Simulation summary

We ran r²SCAN+U, by a search for non-collinear orders on Li2MnRh2O5 in P3m1, trigonal and found that its net moment with spins free to turn is 0.00 μB per formula unit.
We ran r2SCAN on Cu3HfO5 in P1 and found that its net magnetic moment is 0.00 μB/atom.
We ran r²SCAN+rVV10 on CdTe in Im-3 and found that its net magnetic moment is 0.00 μB/atom.
When V3Co2Pd2Cu in P4/mmm, tetragonal is calculated with PBEsol, the net magnetic moment is 0.00 μB/atom.